DFT results

crystal, symmetry, case, functional, remark, highest-frequency Γ mode without LO–TO splitting [cm-1], measured
TiPt2CoGe2, P-6m2, -, r²SCAN, doubtful; without LO-TO splitting, 251, -
In8C4S2TeSe, Imm2, -, PET-OMAD-S (machine-learned potential), without LO-TO splitting, 469, -
Ca2Al3GaSe8, Pm, -, MACE-MPA-0 (machine-learned potential), without LO-TO splitting, 398, -
monoclinic YCuSnS3, P21/m, -, PET-OMAD-S (machine-learned potential), without LO-TO splitting, 298, -
cubic TiIrCuIn, F-43m, -, PET-OMat-S (machine-learned potential), without LO-TO splitting, 198, -
tetragonal PtPd2Tl, P4/mmm, -, optB88-vdW, without LO-TO splitting, 172, -
tetragonal LaCu4Sn2, I4/mcm, -, HSE, without LO-TO splitting, 219, -
rhombohedral Ge3H12AlN, R3m, -, rVV10, without LO-TO splitting, 2126, -
hcp Mg, P63/mmc, +2% biaxial strain in the (0001) plane, DFT-LDA, "doubtful: the k-mesh, or the interpolation on it, may be too coarse; without LO-TO splitting", 257, "unstrained Mg (hcp, P63/mmc): highest zone-centre phonon 7.23 THz (290 K, Γ3+ mode, from force-constant fit to measured phonon data)"
trigonal SrMg2Te3, P-3m1, -, GGA-PBEsol, without LO-TO splitting, 256, -
tetragonal Fe3Co3Ni, I4mm, -, GGA-PBEsol, without LO-TO splitting, 318, -
cubic WCo4Pt, F-43m, -, r²SCAN, doubtful; without LO-TO splitting, 380, -
Sn3Zn3Se4Te2, P3m1, -, PET-OMAD-S (machine-learned potential), without LO-TO splitting, 209, -
InPbGaF6, P312, -, PET-MAD-S 1.6 (machine-learned potential), without LO-TO splitting, 499, -
Ga4Bi3N, Pm-3m, -, GGA-PBEsol, without LO-TO splitting, 179, -
rhombohedral Ba2PtNi3, R-3m, -, HSE, without LO-TO splitting, 168, -
cubic Ta7Ni, Im-3m, -, PET-OMat-S (machine-learned potential), without LO-TO splitting, 176, -
Mg3La3RuPd2, P-62m, -, PET-OMat-S (machine-learned potential), without LO-TO splitting, 259, -
rhombohedral Y4Au2ZnGa, R-3m, -, GGA-PBEsol, without LO-TO splitting, 157, -
monoclinic C2H4O2SSe, Pc, under 6 GPa, HSE06+D3(BJ), without LO-TO splitting, 3281, -
Hf3Zr2C4N, R3m, -, MACE-MPA-0 (machine-learned potential), without LO-TO splitting, 665, -
NaCuZrSe3, Cmcm, -, SevenNet-0 (machine-learned potential), without LO-TO splitting, 198, -
tetragonal ZrNi2Cu, I4/mmm, -, SevenNet-0 (machine-learned potential), without LO-TO splitting, 222, -
orthorhombic BeZn3SeTe3, Amm2, -, GGA-PBEsol, without LO-TO splitting, 471, -